Formula; Symmetry; Case; Functional; Remark; Result
Bi2SeS2; Pm, monoclinic; 2D sheet, 2 layers; PBE+D3(BJ); doubtful; IP 6.1 eV
HfMoCN; P3m1, trigonal; neutral missing hafnium atom, 36-atom cell, from the pure elements; LDA; -; formation energy E_f 3.3 eV